crystal, system, theory, remark, result
interstitial H near the interface of amorphous SiO2 on monolayer MoS2, "0.4 Å into the monolayer MoS2 from interface 2, bonded to 1 O at charge +1, bonded to 1 S at charge -1", HSE06+D3(BJ), one site in one model; includes a wider rearrangement of the stack; this method missed its lab check, "thermodynamic charge transition level ε(+1/-1) relative to the valence band maximum of monolayer MoS2 1.89 eV; E_CBM(monolayer MoS2) − ε(+1/-1) 0.23 eV; thermodynamic charge-state transition energy (+1/-1) measured from the valence band top of amorphous SiO2 4.67 eV; E_C − E_t (+1/-1, a-SiO2) 2.81 eV"
S vacancy near the interface of an amorphous Al2O3 layer on a MoS2 monolayer, 1.5 Å into the monolayer MoS2 from interface 1, HISS, one site in one model; the same calculation in HSE06 missed its lab check, thermodynamic charge transition level ε(+1/0) relative to the valence band maximum of monolayer MoS2 0.07 eV